formula, space group, method, remark, density of states within about 0.2 eV of the Fermi level [states/eV per atom]
HfZrAu8, P4/m, LDA, doubtful, 0.353